Calculated properties

We ran PBEsol+U on Ba₂TiSnO₆ (space group Amm2, orthorhombic) (uniaxial [001] strain of +2.4%) and found that its volume is 13.8 Å³/atom.